Computed values

KGeSb in #186
functional: LDA
volume per atom: 30 Å^3/atom

HfZrS₂TeSe in #6, 1 + 1 superlattice
functional: PBE
average DOS within approximately ±0.4 eV of the Fermi level: 0.154 states/eV per atom

In3AlP2Sb2 in Pmm2
functional: PET-OMAD-S (machine-learned potential)
volume per atom: 28 Å^3/atom

MgScAu₆ in #164, 2 + 2 superlattice
functional: PBE
average DOS within approximately ±0.4 eV of the Fermi level: 0.463 states/eV per atom